Simulation summary

1. Co$_{2}$PdAl$_{3}$ (110) surface (P4/mmm), 4.0 Å film: PBEsol+DMFT largest lasting moment of a d shell in the paramagnet 0.676 μB, largest instantaneous moment of a d shell 1.469 μB, mass enhancement of the quasiparticles 2.187
2. Si$_{6}$C (I$\bar{4}$m2): DFT-LDA density of states within about 0.4 eV of the Fermi level 0.057 states/eV per atom
3. Pd6ZnBi (P4/mmm), Sb substituting for Bi, 1 in 4: r2SCAN+SOC density of states within about 0.4 eV of the Fermi level 0.653 states/eV per atom
4. HfTi$_{2}$Si$_{2}$ (100) surface (P4/mbm), 10.3 Å film: HSE06 hybrid DFT density of states within about 0.2 eV of the Fermi level 0.606 states/eV per atom
5. Ag$_{2}$SnGeBr$_{6}$ (R3): DD-r2SCANH calculated widest gap near the Fermi level 3.167 eV, calculated gap between filled and empty levels 3.167 eV
6. CsGaH$_{4}$ (100) surface (Pnma), 4.9 Å film: HISS+SOC ionization energy 7.53 eV
7. La$_{5}$P$_{4}$S (001) surface (I4/mmm), 14.9 Å film: r2SCAN+SOC work function 3.17 eV
8. PbGeSi$_{3}$ (Imm2): DFT-LDA calculated band gap 0.00 eV
9. Cd$_{3}$PI$_{3}$ (Pm), Ga$_{Cd}$ (site 2 of 3), 1 in 12: r2SCAN+rVV10 calculated widest gap near the Fermi level 1.019 eV, calculated gap between filled and empty levels 0.350 eV
10. Ta3Ru2Al (P4/mmm), (110) surface, 6.3 Å film: DFT (PBEsol) density of states within about 0.2 eV of the Fermi level 0.737 states/eV per atom
11. HfFe$_{5}$ (F$\bar{4}$3m): HSE06 hybrid DFT net moment 2.05 μB/atom
12. PtSSe (Cm), I$_{Se}$ (site 3 of 4), 25% I: DFT-LDA calculated gap between filled and empty levels 0.000 eV
13. Cd$_{4}$SiSe$_{6}$ (Cc), In$_{Si}$, 1 in 4: CAM-B3LYP (remark: doubtful: the run may have ended in a false, metastable or unconverged electronic or spin state) calculated widest gap near the Fermi level 0.859 eV, net spin moment of the cell 0.500 μB, largest spin moment on one atom 0.233 μB; vs lab value: undoped Cd4SiSe6 (Cc): band gap = 1.74 eV (single crystal, direct, photocurrent quantum yield spectra)
14. KRuOCl$_{4}$ (C2/m): DFT-LDA net moment 0.00 μB/atom
15. Rh$_{2}$Pt (100) surface (I4/mmm), 4.1 Å film: r2SCAN meta-GGA mean distance to the nearest neighbour 2.550 Å, distance between the film's outermost nuclei 2.843 Å, shortest distance between two atoms 2.399 Å
16. PtAg$_{3}$ (I4/mmm): r2SCAN+SOC energy of formation 0.01 eV/atom
17. Ta$_{2}$W$_{2}$Mo (10$\bar{1}$1) surface (R$\bar{3}$m), 11.3 Å film: HSE06 hybrid DFT density of states within about 0.2 eV of the Fermi level 0.553 states/eV per atom
18. Ni$_{2}$Cu$_{3}$Al$_{3}$ (10$\bar{1}$0) surface (P$\bar{6}$2m), 11.2 Å film: r2SCAN meta-GGA density of states within about 0.2 eV of the Fermi level 0.482 states/eV per atom
19. W2C (P-31m): r2SCAN+SOC density of states within about 0.2 eV of the Fermi level 0.534 states/eV per atom
20. Cs3ReO5 (Cmcm), neutral O vacancy (site 2 of 3), 36-atom cell: DD-r2SCANH calculated gap between filled and empty levels 3.428 eV
21. Cd$_{2}$HgS$_{3}$ (Cmc2$_{1}$): vdW-DF2 (remark: doubtful: it includes the strain energy of another functional's geometry) energy of formation -0.58 eV/atom
22. NaCaP (F$\bar{4}$3m): r2SCAN+D3(BJ) (remark: doubtful) hole mass (harmonic mean over directions) 3.323 m_e
23. cesium tin(IV) chloride (P$\bar{3}$m1), neutral Sn$_{i}$, 27-atom cell, from the pure elements: r2SCAN meta-GGA defect formation energy 0.36 eV
24. Nb$_{3}$WMo$_{4}$ (P4/mmm), Ta$_{Mo}$ (8-fold site), 25% Ta: r2SCAN meta-GGA density of states within about 0.4 eV of the Fermi level 0.700 states/eV per atom
25. Ta$_{4}$NbW$_{5}$ (101) surface (P4/mmm), 9.4 Å film: SG4 density of states within about 0.2 eV of the Fermi level 0.831 states/eV per atom
26. Sc$_{5}$Ru$_{4}$Au (110) surface (P4/mmm), 4.5 Å film: r2SCAN-L (remark: doubtful: it includes the strain energy of another functional's geometry) surface energy 1.73 J/m2
27. CoSn4 (I41/acd), (001) surface, 17.3 Å film: HSE06 hybrid DFT (remark: doubtful) density of states within about 0.2 eV of the Fermi level 0.394 states/eV per atom
28. CsNaTlBi (R3m), Sn$_{Bi}$, 1 in 8: DFT (PBEsol) substitution energy 0.87 eV
29. Ag$_{3}$PTe$_{4}$ (100) surface (Pmn2$_{1}$), 8.7 Å film: HISS electron affinity 3.19 eV
30. AgGaSe2O8 (C2/m): r2SCAN meta-GGA mean distance from Se to its 4 nearest neighbours 1.658 Å
31. Pb$_{4}$S$_{3}$Se (Cmmm), neutral Se$_{S}$ (site 2 of 2), 32-atom cell: r2SCAN meta-GGA mean outward shift of the defect site's first shell of neighbours 0.052 Å, largest shift of a host atom 0.052 Å
32. In$_{7}$GaSe$_{6}$S$_{2}$ (Pm), neutral O$_{i}$, 32-atom cell: HSE06+D3(BJ) calculated widest gap near the Fermi level 1.512 eV, calculated gap between filled and empty levels 1.512 eV